Simulation summary

## Nb2Al3 (space group C2/m), (110) surface, 9.7 Å film
v2-sregTM results
density of states within about 0.2 eV of the Fermi energy: 0.590 states/eV per atom

## Cr5Fe3(010) (space group Cmmm), 5.9 Å thick film
DFT (PBEsol) results
remark: doubtful
density of states within about 0.2 eV of the Fermi energy: 1.060 states/eV per atom
spin polarisation of the electronic states near the Fermi level: -3.61 %
largest atomic spin magnetic moment: 2.661 μ_B

## Sr3In4Al2 (space group C2/m)
hybrid DFT (HSE06) results
density of states within about 0.2 eV of the Fermi energy: 0.330 states/eV per atom

## LaPd2Sb2(100) (space group P4/nmm), 9.3 Å thick film
DFT (r2SCAN) results
density of states within about 0.2 eV of the Fermi energy: 0.514 states/eV per atom